Relaxed structures from a DFT study of CoAl (Pm-3m); in tension along [211]

They can include metastable forms, forms that only their symmetry keeps from distorting, and reference structures, such as a clean host or a free molecule. Many lattices were held, and may come from another functional.

The crystal (CoAl), relaxed in r2SCAN with its tensile strain held at 1% and its other strains free:
{"group": "C2/m", "cell": {"a": 3.992, "b": 3.977, "c": 2.841, "beta": 90.57}, "sites": [["Al", "2d", 0, 0.5, 0.5], ["Co", "2a", 0, 0, 0]]}

The crystal (CoAl), relaxed in r2SCAN with its tensile strain held at 2.5% and its other strains free:
{"group": "C2/m", "cell": {"a": 3.998, "b": 3.961, "c": 2.874, "beta": 91.37}, "sites": [["Al", "2d", 0, 0.5, 0.5], ["Co", "2a", 0, 0, 0]]}

The crystal (CoAl), relaxed in r2SCAN with its tensile strain held at 5% and its other strains free:
{"group": "C2/m", "cell": {"a": 4.005, "b": 3.929, "c": 2.934, "beta": 92.58}, "sites": [["Al", "2d", 0, 0.5, 0.5], ["Co", "2a", 0, 0, 0]]}

The crystal (CoAl), relaxed in r2SCAN with its tensile strain held at 7.5% and its other strains free:
{"group": "C2/m", "cell": {"a": 4.01, "b": 3.895, "c": 2.998, "beta": 93.7}, "sites": [["Al", "2d", 0, 0.5, 0.5], ["Co", "2a", 0, 0, 0]]}

The crystal (CoAl), relaxed in r2SCAN with its tensile strain held at 10% and its other strains free:
{"group": "C2/m", "cell": {"a": 4.016, "b": 3.86, "c": 3.063, "beta": 94.75}, "sites": [["Al", "2d", 0, 0.5, 0.5], ["Co", "2a", 0, 0, 0]]}

The crystal (CoAl), relaxed in r2SCAN with its tensile strain held at 12.5% and its other strains free:
{"group": "C2/m", "cell": {"a": 4.022, "b": 3.824, "c": 3.13, "beta": 95.71}, "sites": [["Al", "2d", 0, 0.5, 0.5], ["Co", "2a", 0, 0, 0]]}

The crystal (CoAl), relaxed in r2SCAN with its tensile strain held at 15% and its other strains free:
{"group": "C2/m", "cell": {"a": 4.024, "b": 3.779, "c": 3.204, "beta": 96.49}, "sites": [["Al", "2d", 0, 0.5, 0.5], ["Co", "2a", 0, 0, 0]]}

The crystal (CoAl), relaxed in r2SCAN with its tensile strain held at 22.5% and its other strains free:
{"group": "C2/m", "cell": {"a": 4.032, "b": 3.612, "c": 3.433, "beta": 98.51}, "sites": [["Al", "2d", 0, 0.5, 0.5], ["Co", "2a", 0, 0, 0]]}

The crystal (CoAl), relaxed in r2SCAN with its tensile strain held at 20% and its other strains free:
{"group": "C2/m", "cell": {"a": 4.031, "b": 3.674, "c": 3.353, "beta": 97.95}, "sites": [["Al", "2d", 0, 0.5, 0.5], ["Co", "2a", 0, 0, 0]]}

The crystal (CoAl), relaxed in r2SCAN with its tensile strain held at 17.5% and its other strains free:
{"group": "C2/m", "cell": {"a": 4.029, "b": 3.73, "c": 3.276, "beta": 97.3}, "sites": [["Al", "2d", 0, 0.5, 0.5], ["Co", "2a", 0, 0, 0]]}

The crystal (CoAl), relaxed in PBEsol with its tensile strain held at 1% and its other strains free:
{"group": "C2/m", "cell": {"a": 3.995, "b": 3.981, "c": 2.847, "beta": 90.54}, "sites": [["Al", "2d", 0, 0.5, 0.5], ["Co", "2a", 0, 0, 0]]}

The crystal (CoAl), relaxed in PBEsol with its tensile strain held at 2.5% and its other strains free:
{"group": "C2/m", "cell": {"a": 3.996, "b": 3.961, "c": 2.885, "beta": 91.27}, "sites": [["Al", "2d", 0, 0.5, 0.5], ["Co", "2a", 0, 0, 0]]}

The crystal (CoAl), relaxed in PBEsol with its tensile strain held at 5% and its other strains free:
{"group": "C2/m", "cell": {"a": 3.994, "b": 3.924, "c": 2.952, "beta": 92.38}, "sites": [["Al", "2d", 0, 0.5, 0.5], ["Co", "2a", 0, 0, 0]]}

The crystal (CoAl), relaxed in PBEsol with its tensile strain held at 7.5% and its other strains free:
{"group": "C2/m", "cell": {"a": 3.992, "b": 3.885, "c": 3.022, "beta": 93.37}, "sites": [["Al", "2d", 0, 0.5, 0.5], ["Co", "2a", 0, 0, 0]]}

The crystal (CoAl), relaxed in PBEsol with its tensile strain held at 10% and its other strains free:
{"group": "C2/m", "cell": {"a": 3.989, "b": 3.847, "c": 3.094, "beta": 94.3}, "sites": [["Al", "2d", 0, 0.5, 0.5], ["Co", "2a", 0, 0, 0]]}

The crystal (CoAl), relaxed in PBEsol with its tensile strain held at 12.5% and its other strains free:
{"group": "C2/m", "cell": {"a": 3.993, "b": 3.805, "c": 3.163, "beta": 95.22}, "sites": [["Al", "2d", 0, 0.5, 0.5], ["Co", "2a", 0, 0, 0]]}

The crystal (CoAl), relaxed in PBEsol with its tensile strain held at 15% and its other strains free:
{"group": "C2/m", "cell": {"a": 3.974, "b": 3.752, "c": 3.252, "beta": 95.77}, "sites": [["Al", "2d", 0, 0.5, 0.5], ["Co", "2a", 0, 0, 0]]}

The crystal (CoAl), relaxed in PBEsol with its tensile strain held at 17.5% and its other strains free:
{"group": "C2/m", "cell": {"a": 3.962, "b": 3.701, "c": 3.335, "beta": 96.37}, "sites": [["Al", "2d", 0, 0.5, 0.5], ["Co", "2a", 0, 0, 0]]}

The crystal (CoAl), relaxed in PBEsol with its tensile strain held at 25% and its other strains free:
{"group": "C2/m", "cell": {"a": 4.014, "b": 3.521, "c": 3.539, "beta": 98.67}, "sites": [["Al", "2d", 0, 0.5, 0.5], ["Co", "2a", 0, 0, 0]]}

The crystal (CoAl), relaxed in PBEsol with its tensile strain held at 23.75% and its other strains free:
{"group": "C2/m", "cell": {"a": 3.995, "b": 3.561, "c": 3.509, "beta": 98.29}, "sites": [["Al", "2d", 0, 0.5, 0.5], ["Co", "2a", 0, 0, 0]]}

The crystal (CoAl), relaxed in PBEsol with its tensile strain held at 22.5% and its other strains free:
{"group": "C2/m", "cell": {"a": 3.979, "b": 3.592, "c": 3.479, "beta": 97.84}, "sites": [["Al", "2d", 0, 0.5, 0.5], ["Co", "2a", 0, 0, 0]]}

The crystal (CoAl), relaxed in PBEsol with its tensile strain held at 20% and its other strains free:
{"group": "C2/m", "cell": {"a": 3.964, "b": 3.648, "c": 3.411, "beta": 97.06}, "sites": [["Al", "2d", 0, 0.5, 0.5], ["Co", "2a", 0, 0, 0]]}

The crystal (CoAl), relaxed in RPBE with its tensile strain held at 1% and its other strains free:
{"group": "C2/m", "cell": {"a": 4.064, "b": 4.05, "c": 2.897, "beta": 90.53}, "sites": [["Al", "2d", 0, 0.5, 0.5], ["Co", "2a", 0, 0, 0]]}

The crystal (CoAl), relaxed in RPBE with its tensile strain held at 2.5% and its other strains free:
{"group": "C2/m", "cell": {"a": 4.064, "b": 4.03, "c": 2.936, "beta": 91.25}, "sites": [["Al", "2d", 0, 0.5, 0.5], ["Co", "2a", 0, 0, 0]]}

The crystal (CoAl), relaxed in RPBE with its tensile strain held at 5% and its other strains free:
{"group": "C2/m", "cell": {"a": 4.061, "b": 3.993, "c": 3.005, "beta": 92.35}, "sites": [["Al", "2d", 0, 0.5, 0.5], ["Co", "2a", 0, 0, 0]]}

The crystal (CoAl), relaxed in RPBE with its tensile strain held at 7.5% and its other strains free:
{"group": "C2/m", "cell": {"a": 4.06, "b": 3.954, "c": 3.076, "beta": 93.34}, "sites": [["Al", "2d", 0, 0.5, 0.5], ["Co", "2a", 0, 0, 0]]}

The crystal (CoAl), relaxed in RPBE with its tensile strain held at 10% and its other strains free:
{"group": "C2/m", "cell": {"a": 4.058, "b": 3.916, "c": 3.148, "beta": 94.28}, "sites": [["Al", "2d", 0, 0.5, 0.5], ["Co", "2a", 0, 0, 0]]}

The crystal (CoAl), relaxed in RPBE with its tensile strain held at 12.5% and its other strains free:
{"group": "C2/m", "cell": {"a": 4.06, "b": 3.874, "c": 3.22, "beta": 95.2}, "sites": [["Al", "2d", 0, 0.5, 0.5], ["Co", "2a", 0, 0, 0]]}

The crystal (CoAl), relaxed in RPBE with its tensile strain held at 15% and its other strains free:
{"group": "C2/m", "cell": {"a": 4.053, "b": 3.824, "c": 3.3, "beta": 95.91}, "sites": [["Al", "2d", 0, 0.5, 0.5], ["Co", "2a", 0, 0, 0]]}

The crystal (CoAl), relaxed in RPBE with its tensile strain held at 17.5% and its other strains free:
{"group": "C2/m", "cell": {"a": 4.033, "b": 3.77, "c": 3.392, "beta": 96.39}, "sites": [["Al", "2d", 0, 0.5, 0.5], ["Co", "2a", 0, 0, 0]]}

The crystal (CoAl), relaxed in RPBE with its tensile strain held at 25% and its other strains free:
{"group": "C2/m", "cell": {"a": 4.084, "b": 3.593, "c": 3.597, "beta": 98.75}, "sites": [["Al", "2d", 0, 0.5, 0.5], ["Co", "2a", 0, 0, 0]]}

The crystal (CoAl), relaxed in RPBE with its tensile strain held at 23.75% and its other strains free:
{"group": "C2/m", "cell": {"a": 4.065, "b": 3.633, "c": 3.567, "beta": 98.36}, "sites": [["Al", "2d", 0, 0.5, 0.5], ["Co", "2a", 0, 0, 0]]}

The crystal (CoAl), relaxed in RPBE with its tensile strain held at 22.5% and its other strains free:
{"group": "C2/m", "cell": {"a": 4.05, "b": 3.662, "c": 3.537, "beta": 97.9}, "sites": [["Al", "2d", 0, 0.5, 0.5], ["Co", "2a", 0, 0, 0]]}

The crystal (CoAl), relaxed in RPBE with its tensile strain held at 20% and its other strains free:
{"group": "C2/m", "cell": {"a": 4.033, "b": 3.718, "c": 3.47, "beta": 97.09}, "sites": [["Al", "2d", 0, 0.5, 0.5], ["Co", "2a", 0, 0, 0]]}
